Relaxed structures from a DFT study of O on C's site near the interface of SiO2 on the polar faces of 4H-SiC

They can include metastable forms and reference structures, such as a clean host or a free molecule. Learned potentials proposed many of the starting structures, and made any amorphous part.

A periodic cell (C90H8O64Si120), relaxed in r2SCAN:
282
Lattice="11.0972 0 0 -0.4268 11.089 0 -0.8096 0.6209 25.9901" pbc="T T T"
C 4.091 4.61 0.392
C 0.968 5.283 0.521
C 3.177 7.647 0.538
C 4.933 1.643 0.629
C 10.852 0.116 0.749
C 7.953 1.04 0.737
C 1.895 2.384 0.743
C 6.152 6.863 0.672
C 8.28 9.026 0.692
C 2.321 10.555 0.732
C 10.009 3.055 0.763
C 7.031 3.901 0.78
C 9.198 6.072 0.799
C 0.196 8.293 0.785
C 5.301 9.81 0.78
Si 2.701 5.822 0.896
Si 3.631 2.932 1.196
Si 6.591 2.183 1.339
Si 0.625 3.613 1.318
Si 5.707 5.132 1.26
Si 7.856 7.316 1.33
Si 4.852 8.07 1.299
Si 1.917 8.797 1.307
Si 7.031 10.318 1.257
Si 4.033 11.047 1.337
Si 1.467 0.663 1.353
Si 8.742 4.325 1.373
Si -0.162 6.56 1.369
Si 9.992 9.497 1.357
Si 9.635 1.372 1.474
C 1.477 0.67 3.243
C 6.59 2.162 3.232
C 3.619 2.949 3.152
C 0.636 3.648 3.232
C 5.681 5.128 3.19
C 7.879 7.318 3.221
C 4.851 8.053 3.211
C 1.928 8.774 3.22
C 10.009 9.518 3.245
C 7.031 10.311 3.184
C 4.033 11.049 3.227
C 9.608 1.397 3.315
C 8.73 4.364 3.253
C -0.178 6.551 3.258
O 2.79 5.879 3.715
Si 3.185 1.197 3.846
Si 5.31 3.396 3.845
Si 7.429 5.601 3.846
Si 6.592 8.568 3.828
Si 6.172 0.436 3.853
Si 0.22 1.909 3.9
Si 8.3 2.638 3.881
Si 2.336 4.111 3.862
Si 10.443 4.849 3.882
Si 4.503 6.368 3.925
Si 1.478 7.103 3.914
Si 9.597 7.796 3.868
Si 3.61 9.318 3.862
Si 0.628 10.021 3.867
Si 8.733 10.752 3.885
C 6.174 0.424 5.75
C 7.446 5.599 5.743
C 6.595 8.572 5.733
C 3.19 1.183 5.754
C 0.207 1.908 5.782
C 8.301 2.637 5.765
C 5.316 3.392 5.75
C 2.344 4.122 5.76
C 10.449 4.856 5.767
C 4.483 6.359 5.791
C 1.484 7.094 5.786
C 9.591 7.809 5.759
C 3.613 9.309 5.764
C 0.629 10.037 5.767
C 8.731 10.761 5.771
Si 1.486 0.679 6.398
Si 9.584 1.402 6.38
Si 6.591 2.144 6.379
Si 3.619 2.895 6.402
Si 0.639 3.632 6.394
Si 8.733 4.365 6.372
Si 5.747 5.113 6.391
Si 2.766 5.853 6.409
Si -0.222 6.585 6.39
Si 7.87 7.333 6.36
Si 4.899 8.087 6.4
Si 1.91 8.816 6.409
Si 10.016 9.537 6.393
Si 7.022 10.286 6.392
Si 4.042 11.035 6.391
C 7.867 7.339 8.24
C 1.484 0.679 8.291
C 9.583 1.399 8.257
C 6.587 2.134 8.265
C 3.62 2.893 8.298
C 0.645 3.635 8.27
C 8.734 4.364 8.253
C 5.736 5.115 8.267
C 2.763 5.85 8.301
C -0.213 6.587 8.262
C 4.893 8.078 8.287
C 1.912 8.809 8.294
C 10.016 9.542 8.281
C 7.02 10.288 8.287
C 4.04 11.031 8.291
Si 9.163 6.12 8.84
Si 7.881 0.925 8.921
Si 4.889 1.659 8.95
Si 1.913 2.408 8.934
Si 10.041 3.113 8.861
Si 7 3.862 8.854
Si 4.039 4.615 8.936
Si 1.054 5.353 8.927
Si 6.171 6.84 8.904
Si 3.193 7.577 8.934
Si 0.2 8.309 8.912
Si 8.301 9.053 8.908
Si 5.315 9.797 8.935
Si 2.336 10.535 8.926
Si -0.659 11.274 8.911
C 10.053 3.101 10.722
C 6.989 3.853 10.704
C 9.163 6.125 10.688
C 7.883 0.929 10.834
C 1.911 2.416 10.84
C 4.042 4.616 10.84
C 1.053 5.35 10.834
C 6.17 6.837 10.8
C 3.196 7.576 10.837
C 0.196 8.303 10.802
C 8.299 9.052 10.805
C 5.314 9.793 10.838
C 2.33 10.533 10.813
C -0.664 11.281 10.806
C 4.885 1.657 10.879
Si 8.735 4.36 11.122
Si 1.475 0.682 11.423
Si 5.776 5.098 11.408
Si -0.256 6.568 11.414
Si 7.885 7.306 11.405
Si 1.899 8.808 11.433
Si 10.016 9.55 11.41
Si 9.59 1.431 11.466
Si 6.61 2.169 11.467
Si 3.605 2.907 11.514
Si 0.605 3.628 11.47
Si 2.767 5.851 11.471
Si 4.905 8.068 11.48
Si 7.025 10.286 11.454
Si 4.024 11.005 11.492
C 8.742 4.344 12.846
C 1.478 0.683 13.28
C 5.818 5.085 13.289
C -0.284 6.54 13.315
C 7.903 7.277 13.302
C 1.879 8.803 13.307
C 10.018 9.565 13.28
C 7.023 10.285 13.342
C 9.586 1.458 13.446
C 6.622 2.18 13.401
C 0.567 3.631 13.423
C 2.785 5.865 13.376
C 4.921 8.06 13.422
C 4.02 10.985 13.411
C 3.585 2.925 13.475
Si 7.639 5.444 13.82
Si 8.358 2.884 13.904
Si 10.198 4.799 13.872
Si 4.556 6.303 13.943
Si 1.422 7.079 13.914
Si 9.598 7.822 13.867
Si 0.619 10.051 13.902
Si 8.731 10.783 13.949
Si 6.169 0.43 13.978
Si 3.165 1.151 13.977
Si 0.228 1.879 14.01
Si 5.349 3.416 13.981
Si 6.664 8.532 13.981
Si 3.557 9.221 14.047
Si 2.249 4.199 14.055
C 8.722 4.413 15.171
H 1.259 7.155 15.36
O 9.541 7.955 15.498
O 0.671 10.218 15.549
O 6.042 0.423 15.592
O 2.961 1.031 15.609
O 5.506 3.625 15.614
O 4.789 6.165 15.573
O 6.989 8.569 15.614
O 8.734 10.526 15.582
O 0.434 1.667 15.671
O 1.991 4.479 15.669
O 3.323 8.942 15.662
Si 1.535 0.55 16.24
Si 8.486 9.015 16.151
H 8.702 4.454 16.256
Si 5.179 4.914 16.542
H 10.396 1.747 17.105
Si 2.389 5.128 17.11
O 2.431 6.745 17.107
Si 3.076 8.238 17.121
Si 6.216 0.734 17.154
O 7.44 1.776 17.303
O 3.871 4.568 17.426
O 6.269 5.277 17.672
O 8.751 8.957 17.718
O 4.88 1.432 17.764
O 4.544 8.159 17.78
O 1.227 11.505 17.839
O 6.086 10.389 17.864
O 10.001 1.511 17.956
O 2.093 9.103 18.073
O 1.48 4.564 18.321
Si 8.591 2.141 18.379
O 8.711 3.763 18.508
Si 5.575 9.051 18.632
O 8.941 6.467 18.691
Si 8.385 7.972 18.944
Si 1.471 10.319 18.948
O 6.772 8.051 19.05
Si 4.548 2.2 19.159
O 2.986 2.591 19.273
Si 5.879 5.025 19.269
O 5.486 3.467 19.418
Si 8.698 5.063 19.478
Si 1.867 3.685 19.644
O 0.047 10.006 19.631
H 4.829 5.917 19.749
O 8.13 1.439 19.765
O 4.831 9.543 19.962
O 7.229 5.216 20.143
O 0.516 2.965 20.179
O 2.488 10.655 20.184
O 4.948 1.151 20.314
O 9.044 8.564 20.279
O 9.803 4.848 20.629
Si 4.045 10.745 20.677
Si 10.082 9.682 20.806
O 2.41 4.644 20.859
Si 8.649 1.15 21.264
Si -0.524 3.575 21.278
O 9.235 10.973 21.288
O 9.506 2.457 21.71
O 1.002 6.67 21.75
O -0.229 9.03 22.06
O 7.338 0.909 22.2
Si 1.63 5.229 22.164
O 4.529 10.619 22.218
O 0.4 4.184 22.482
Si 0.149 7.625 22.743
O 9.87 6.83 23.142
Si 5.618 11.491 23.061
O 2.547 5.486 23.469
O 5.199 1.52 23.82
O 1.117 7.907 24.02
O 4.179 3.682 24.134
O 8.664 4.458 24.052
O 5.103 6.006 24.247
O 3.935 8.196 24.213
O 2.356 10.136 24.243
O 9.722 2.05 24.305
O 6.679 8.254 24.256
O 8.714 10.383 24.325
O 6.168 10.652 24.313
O -0.01 11.283 24.311
O 2.613 1.611 24.362
Si 9.471 5.866 24.379
Si 3.726 5.151 24.535
Si 4.082 2.21 24.726
Si 2.433 8.583 24.699
Si 5.314 7.524 24.781
Si 7.326 9.667 24.827
Si 1.495 11.332 24.87
Si 9.622 11.649 24.872
Si 8.744 3.138 25.024
O -0.228 5.508 25.12
O 7.405 2.147 25.327
O 8.522 6.783 25.335
H 1.007 3.012 25.637
H 6.248 4.512 25.675
H -0.631 8.879 25.678
H 4.462 10.439 25.676

A periodic cell (C90H8O64Si120, charge +1, net moment 1 μB), relaxed in r2SCAN:
282
Lattice="11.0972 0 0 -0.4268 11.089 0 -0.8096 0.6209 25.9901" pbc="T T T"
C 4.093 4.606 0.397
C 3.179 7.655 0.542
C 4.931 1.643 0.634
C 0.956 5.287 0.581
C 7.953 1.042 0.734
C 1.888 2.381 0.743
Si 2.734 5.843 0.745
C 6.155 6.864 0.67
C 8.279 9.026 0.691
C 2.321 10.555 0.735
C 10.851 0.116 0.75
C 10.007 3.056 0.77
C 7.027 3.898 0.778
C 9.189 6.068 0.799
C 0.188 8.293 0.781
C 5.301 9.813 0.779
Si 3.625 2.913 1.197
Si 6.591 2.181 1.343
Si 0.614 3.591 1.335
Si 5.721 5.138 1.261
Si 7.855 7.321 1.332
Si 4.869 8.075 1.301
Si 1.903 8.808 1.307
Si 7.033 10.32 1.257
Si 4.032 11.047 1.343
Si 1.461 0.658 1.359
Si 8.737 4.322 1.376
Si -0.197 6.577 1.379
Si 9.986 9.502 1.359
Si 9.633 1.369 1.478
C 1.476 0.665 3.245
C 6.589 2.161 3.233
C 3.612 2.953 3.15
C 0.643 3.648 3.238
C 5.677 5.125 3.183
C 7.881 7.315 3.22
C 4.847 8.049 3.205
C 1.927 8.766 3.216
C 10.008 9.518 3.246
C 7.03 10.31 3.183
C 4.032 11.049 3.229
C 9.607 1.397 3.318
C 8.729 4.364 3.253
C -0.169 6.551 3.258
O 2.76 5.859 3.564
Si 6.595 8.568 3.833
Si 6.172 0.434 3.859
Si 3.182 1.19 3.854
Si 0.218 1.899 3.91
Si 8.298 2.636 3.888
Si 5.31 3.392 3.85
Si 2.329 4.089 3.897
Si 10.441 4.847 3.891
Si 7.431 5.601 3.852
Si 4.496 6.363 3.912
Si 1.469 7.107 3.931
Si 9.595 7.802 3.875
Si 3.609 9.318 3.869
Si 0.623 10.02 3.874
Si 8.73 10.752 3.893
C 5.312 3.387 5.749
C 7.44 5.597 5.742
C 6.59 8.568 5.732
C 6.172 0.421 5.751
C 3.187 1.18 5.756
C 0.204 1.904 5.785
C 8.299 2.634 5.767
C 2.342 4.123 5.765
C 10.445 4.853 5.768
C 4.465 6.351 5.769
C 1.488 7.085 5.783
C 9.589 7.805 5.759
C 3.61 9.307 5.762
C 0.627 10.032 5.768
C 8.728 10.756 5.772
Si 1.484 0.674 6.407
Si 9.58 1.397 6.389
Si 6.589 2.139 6.386
Si 3.621 2.889 6.412
Si 0.63 3.627 6.404
Si 8.727 4.361 6.38
Si 5.741 5.108 6.39
Si 2.764 5.849 6.422
Si -0.227 6.579 6.397
Si 7.866 7.329 6.367
Si 4.893 8.083 6.399
Si 1.911 8.815 6.416
Si 10.013 9.534 6.401
Si 7.019 10.283 6.399
Si 4.041 11.033 6.399
C 7.864 7.336 8.24
C 1.481 0.675 8.293
C 9.58 1.395 8.259
C 6.584 2.131 8.266
C 3.617 2.889 8.3
C 0.643 3.632 8.271
C 8.732 4.361 8.253
C 5.73 5.114 8.261
C 2.76 5.846 8.3
C -0.214 6.585 8.261
C 4.889 8.072 8.281
C 1.91 8.805 8.293
C 10.014 9.538 8.282
C 7.017 10.284 8.288
C 4.037 11.027 8.292
Si 9.16 6.117 8.845
Si 7.877 0.921 8.928
Si 1.91 2.404 8.942
Si 10.037 3.109 8.867
Si 6.996 3.859 8.857
Si 4.037 4.611 8.942
Si 1.05 5.349 8.934
Si 6.168 6.836 8.908
Si 3.191 7.574 8.94
Si 0.198 8.306 8.919
Si 8.299 9.05 8.915
Si 5.313 9.792 8.939
Si 2.334 10.531 8.932
Si -0.663 11.27 8.919
Si 4.887 1.655 8.957
C 10.05 3.098 10.724
C 6.986 3.85 10.703
C 9.161 6.122 10.69
C 7.88 0.925 10.835
C 1.908 2.413 10.842
C 4.039 4.613 10.841
C 1.052 5.346 10.836
C 6.168 6.833 10.8
C 3.194 7.572 10.837
C 0.194 8.299 10.804
C 8.297 9.048 10.807
C 5.311 9.789 10.838
C 2.328 10.529 10.815
C -0.667 11.278 10.808
C 4.882 1.654 10.88
Si 8.733 4.357 11.126
Si 1.472 0.678 11.428
Si 5.774 5.096 11.413
Si -0.258 6.565 11.42
Si 7.883 7.303 11.411
Si 1.896 8.804 11.439
Si 10.014 9.547 11.416
Si 9.588 1.428 11.472
Si 6.608 2.166 11.472
Si 3.602 2.903 11.52
Si 0.603 3.624 11.477
Si 2.765 5.848 11.478
Si 4.903 8.064 11.485
Si 7.022 10.282 11.459
Si 4.022 11.001 11.497
C 8.739 4.341 12.848
C 1.477 0.68 13.282
C 5.816 5.082 13.29
C -0.285 6.537 13.318
C 7.901 7.274 13.304
C 1.877 8.799 13.309
C 10.016 9.562 13.283
C 7.022 10.281 13.344
C 9.585 1.454 13.448
C 6.62 2.177 13.402
C 0.565 3.627 13.425
C 2.783 5.862 13.379
C 4.92 8.056 13.424
C 4.019 10.981 13.413
C 3.583 2.922 13.476
Si 7.637 5.441 13.825
Si 8.356 2.881 13.907
Si 10.196 4.795 13.877
Si 4.555 6.3 13.947
Si 1.42 7.076 13.919
Si 9.596 7.819 13.872
Si 0.618 10.048 13.907
Si 6.167 0.427 13.982
Si 3.164 1.148 13.981
Si 0.227 1.876 14.014
Si 5.348 3.413 13.985
Si 6.663 8.529 13.987
Si 8.729 10.78 13.953
Si 2.247 4.196 14.06
Si 3.555 9.217 14.052
C 8.72 4.41 15.174
H 1.257 7.151 15.365
O 9.539 7.953 15.501
O 6.043 0.424 15.595
O 2.961 1.029 15.611
O 5.506 3.621 15.615
O 4.789 6.16 15.576
O 6.989 8.567 15.618
O 0.672 10.216 15.552
O 8.734 10.524 15.584
O 0.433 1.663 15.673
O 1.991 4.476 15.673
O 3.322 8.937 15.665
Si 1.535 0.548 16.243
Si 8.487 9.014 16.156
H 8.7 4.45 16.259
Si 5.18 4.909 16.546
H 10.402 1.743 17.115
Si 2.391 5.125 17.114
O 2.432 6.741 17.111
Si 3.077 8.234 17.125
Si 6.22 0.733 17.157
O 7.445 1.774 17.307
O 3.872 4.563 17.43
O 6.271 5.272 17.675
O 8.755 8.959 17.723
O 4.886 1.432 17.771
O 4.545 8.158 17.783
O 1.229 11.505 17.842
O 6.09 10.388 17.866
O 10.007 1.511 17.967
O 2.094 9.101 18.076
O 1.483 4.559 18.327
Si 8.596 2.142 18.381
O 8.718 3.764 18.512
Si 5.579 9.049 18.632
O 8.949 6.47 18.696
Si 8.389 7.973 18.947
Si 1.475 10.318 18.948
O 6.777 8.049 19.054
Si 4.554 2.199 19.164
O 2.989 2.582 19.281
Si 5.881 5.026 19.272
O 5.486 3.469 19.43
Si 8.7 5.065 19.479
Si 1.871 3.677 19.645
O 0.052 10.009 19.637
O 8.133 1.445 19.771
H 4.832 5.92 19.751
O 4.839 9.54 19.967
O 7.232 5.217 20.147
O 0.521 2.965 20.194
O 2.492 10.653 20.186
O 4.955 1.151 20.322
O 9.047 8.565 20.287
O 9.804 4.853 20.636
Si 4.05 10.743 20.672
Si 10.083 9.687 20.805
O 2.418 4.636 20.864
Si 8.653 1.154 21.266
Si -0.525 3.579 21.281
O 9.239 10.976 21.301
O 9.508 2.461 21.724
O 1.03 6.68 21.752
O -0.225 9.036 22.067
O 7.343 0.912 22.211
Si 1.634 5.227 22.156
O 4.527 10.615 22.22
O 0.396 4.199 22.49
Si 0.17 7.635 22.733
Si 5.62 11.485 23.054
O 9.912 6.822 23.163
O 2.547 5.478 23.477
O 5.198 1.502 23.837
O 1.136 7.915 24.024
O 8.707 4.465 24.069
O 4.206 3.68 24.15
O 5.11 6.009 24.25
O 3.947 8.204 24.219
O 9.738 2.051 24.313
O 6.696 8.247 24.259
O 2.376 10.157 24.254
O 8.72 10.38 24.328
O 6.167 10.643 24.312
O -0.006 11.275 24.315
O 2.607 1.63 24.373
Si 9.502 5.871 24.397
Si 3.74 5.147 24.517
Si 4.087 2.205 24.729
Si 2.448 8.604 24.683
Si 5.327 7.527 24.777
Si 7.33 9.669 24.823
Si 1.496 11.345 24.872
Si 9.625 11.646 24.87
Si 8.756 3.135 25.026
O -0.198 5.538 25.18
O 7.412 2.151 25.327
O 8.541 6.788 25.341
H 0.996 3.007 25.637
H 6.248 4.506 25.673
H -0.642 8.881 25.675
H 4.464 10.444 25.675

A periodic cell (C90H8O64Si120, charge +2), relaxed in r2SCAN:
282
Lattice="11.0972 0 0 -0.4268 11.089 0 -0.8096 0.6209 25.9901" pbc="T T T"
C 4.067 4.624 0.423
C 4.924 1.641 0.639
C 3.172 7.626 0.565
C 10.846 0.113 0.749
C 7.952 1.045 0.725
C 1.877 2.376 0.741
C 0.949 5.29 0.661
Si 2.745 5.855 0.653
C 6.16 6.865 0.668
C 8.275 9.028 0.687
C 2.316 10.551 0.739
C 10.005 3.057 0.773
C 7.017 3.895 0.77
C 9.185 6.064 0.8
C 0.177 8.29 0.779
C 5.294 9.811 0.773
Si 3.609 2.889 1.205
Si 6.589 2.176 1.344
Si 5.736 5.148 1.266
Si 7.86 7.325 1.333
Si 4.889 8.075 1.306
Si 1.88 8.814 1.311
Si 7.031 10.321 1.255
Si 1.451 0.65 1.365
Si 0.6 3.568 1.361
Si 8.73 4.319 1.378
Si -0.227 6.591 1.405
Si 9.976 9.505 1.362
Si 4.028 11.043 1.351
Si 9.628 1.365 1.481
C 3.607 2.947 3.144
C 1.471 0.661 3.246
C 6.586 2.157 3.228
C 0.636 3.638 3.245
C 5.678 5.121 3.174
C 7.88 7.313 3.217
C 4.846 8.05 3.197
C 1.923 8.766 3.209
C 10.003 9.517 3.245
C 7.026 10.309 3.178
C 4.029 11.045 3.23
C 9.602 1.394 3.317
C 8.725 4.361 3.25
C -0.177 6.552 3.265
O 2.745 5.849 3.393
Si 6.597 8.57 3.837
Si 6.169 0.432 3.863
Si 3.177 1.18 3.861
Si 0.21 1.888 3.921
Si 8.293 2.632 3.892
Si 5.308 3.386 3.851
Si 2.321 4.07 3.893
Si 10.433 4.842 3.899
Si 7.433 5.6 3.856
Si 4.5 6.362 3.895
Si 1.458 7.112 3.923
Si 9.588 7.806 3.885
Si 3.606 9.317 3.872
Si 0.614 10.02 3.881
Si 8.725 10.75 3.897
C 6.168 0.418 5.748
C 5.309 3.383 5.741
C 2.34 4.127 5.748
C 7.434 5.595 5.738
C 4.451 6.345 5.743
C 6.586 8.564 5.728
C 3.183 1.178 5.754
C 0.2 1.899 5.787
C 8.295 2.631 5.765
C 10.439 4.85 5.766
C 1.491 7.075 5.764
C 9.585 7.803 5.76
C 3.606 9.305 5.756
C 0.624 10.028 5.767
C 8.724 10.753 5.771
Si 1.48 0.67 6.414
Si 9.575 1.394 6.395
Si 6.587 2.135 6.389
Si 3.619 2.886 6.411
Si 0.624 3.625 6.404
Si 8.721 4.358 6.384
Si 5.735 5.103 6.386
Si 2.76 5.846 6.419
Si -0.231 6.575 6.396
Si 7.862 7.327 6.372
Si 4.887 8.081 6.395
Si 1.909 8.812 6.415
Si 10.008 9.532 6.408
Si 7.015 10.28 6.404
Si 4.039 11.031 6.402
C 8.728 4.36 8.25
C 7.861 7.334 8.238
C 1.477 0.672 8.292
C 9.576 1.393 8.258
C 6.58 2.128 8.262
C 3.612 2.887 8.292
C 0.641 3.63 8.266
C 5.725 5.113 8.252
C 2.757 5.844 8.291
C -0.215 6.583 8.255
C 4.885 8.067 8.272
C 1.906 8.8 8.287
C 10.01 9.536 8.282
C 7.013 10.281 8.286
C 4.033 11.023 8.288
Si 9.158 6.115 8.845
Si 7.873 0.919 8.931
Si 1.907 2.401 8.943
Si 10.034 3.107 8.868
Si 6.992 3.858 8.856
Si 4.034 4.609 8.941
Si 1.048 5.347 8.934
Si 6.165 6.834 8.908
Si 3.188 7.571 8.939
Si 0.194 8.304 8.92
Si 8.295 9.048 8.918
Si 5.309 9.789 8.939
Si 2.331 10.528 8.933
Si -0.666 11.268 8.923
Si 4.883 1.653 8.958
C 10.048 3.097 10.721
C 6.983 3.85 10.699
C 9.159 6.121 10.686
C 7.877 0.924 10.833
C 1.905 2.411 10.838
C 4.036 4.611 10.835
C 1.049 5.345 10.832
C 6.165 6.832 10.795
C 3.192 7.57 10.833
C 0.191 8.297 10.801
C 8.294 9.046 10.805
C 5.308 9.786 10.834
C 2.325 10.526 10.812
C -0.67 11.276 10.807
C 4.879 1.652 10.875
Si 8.73 4.356 11.125
Si 1.47 0.677 11.429
Si 5.771 5.094 11.412
Si -0.26 6.563 11.421
Si 7.88 7.301 11.412
Si 1.894 8.802 11.44
Si 10.011 9.545 11.418
Si 9.585 1.427 11.474
Si 6.605 2.165 11.472
Si 3.599 2.902 11.52
Si 0.601 3.623 11.478
Si 2.763 5.846 11.477
Si 4.901 8.063 11.486
Si 7.019 10.281 11.46
Si 4.02 10.999 11.498
C 8.737 4.34 12.846
C 1.475 0.678 13.28
C 5.814 5.081 13.287
C -0.287 6.535 13.317
C 7.899 7.272 13.303
C 1.876 8.798 13.308
C 10.015 9.56 13.282
C 7.02 10.28 13.343
C 9.583 1.454 13.445
C 6.618 2.177 13.398
C 0.563 3.627 13.423
C 2.781 5.86 13.375
C 4.918 8.056 13.421
C 4.017 10.98 13.411
C 3.581 2.921 13.472
Si 7.634 5.439 13.823
Si 8.354 2.88 13.906
Si 10.193 4.794 13.876
Si 4.553 6.299 13.946
Si 1.419 7.074 13.919
Si 9.594 7.818 13.873
Si 0.616 10.047 13.907
Si 6.166 0.427 13.982
Si 3.163 1.147 13.979
Si 0.225 1.875 14.013
Si 5.346 3.412 13.983
Si 6.661 8.529 13.988
Si 8.728 10.779 13.952
Si 2.245 4.195 14.059
Si 3.554 9.216 14.052
C 8.717 4.408 15.171
H 1.257 7.149 15.365
O 9.537 7.953 15.501
O 6.046 0.427 15.594
O 2.96 1.031 15.609
O 5.505 3.621 15.613
O 4.788 6.16 15.573
O 6.989 8.569 15.618
O 0.672 10.216 15.551
O 8.733 10.526 15.582
O 0.431 1.664 15.671
O 1.992 4.478 15.672
O 3.324 8.937 15.664
Si 1.534 0.55 16.24
Si 8.487 9.015 16.157
H 8.698 4.448 16.257
Si 5.181 4.909 16.544
H 10.406 1.744 17.122
Si 2.394 5.127 17.112
O 2.434 6.743 17.112
Si 3.08 8.236 17.126
Si 6.223 0.736 17.156
O 7.448 1.778 17.31
O 3.873 4.563 17.43
O 6.274 5.274 17.671
O 8.758 8.966 17.724
O 4.889 1.436 17.77
O 4.546 8.163 17.79
O 1.229 11.509 17.84
O 6.092 10.393 17.869
O 10.011 1.514 17.976
O 2.096 9.103 18.077
O 1.486 4.56 18.328
Si 8.599 2.148 18.382
O 8.724 3.769 18.515
Si 5.584 9.053 18.635
O 8.955 6.478 18.7
Si 8.394 7.981 18.949
Si 1.48 10.324 18.943
O 6.783 8.056 19.061
Si 4.561 2.204 19.162
O 2.993 2.579 19.286
Si 5.883 5.033 19.267
O 5.486 3.477 19.434
Si 8.701 5.073 19.478
Si 1.877 3.675 19.639
O 0.06 10.018 19.645
H 4.835 5.928 19.747
O 8.138 1.455 19.778
O 4.851 9.545 19.977
O 7.233 5.224 20.146
O 0.528 2.974 20.205
O 2.498 10.659 20.184
O 4.965 1.158 20.323
O 9.056 8.572 20.292
O 9.804 4.863 20.641
Si 4.054 10.751 20.665
Si 10.087 9.699 20.804
O 2.431 4.636 20.864
Si 8.66 1.164 21.267
Si -0.525 3.59 21.281
O 9.245 10.985 21.313
O 9.513 2.47 21.737
O 1.062 6.702 21.744
Si 1.639 5.235 22.137
O -0.217 9.049 22.077
O 7.351 0.921 22.223
O 4.517 10.631 22.224
O 0.397 4.224 22.493
Si 0.192 7.648 22.719
Si 5.62 11.492 23.047
O 9.963 6.814 23.183
O 2.545 5.492 23.478
O 5.208 1.512 23.849
O 1.157 7.908 24.034
O 8.781 4.471 24.087
O 4.193 3.685 24.193
O 3.96 8.201 24.234
O 9.763 2.05 24.319
O 5.117 6.006 24.261
O 6.715 8.238 24.263
O 2.396 10.159 24.29
O 8.718 10.381 24.326
O 6.155 10.634 24.307
O -0.003 11.252 24.32
O 2.603 1.628 24.377
Si 9.561 5.877 24.42
Si 3.742 5.16 24.498
Si 4.085 2.195 24.736
Si 2.464 8.607 24.672
Si 5.348 7.528 24.779
Si 7.329 9.674 24.817
Si 1.492 11.348 24.88
Si 9.628 11.639 24.867
Si 8.778 3.13 25.027
O -0.117 5.596 25.233
O 7.429 2.151 25.32
O 8.581 6.785 25.349
H 0.979 3.001 25.636
H 6.244 4.498 25.665
H -0.662 8.873 25.673
H 4.462 10.447 25.669
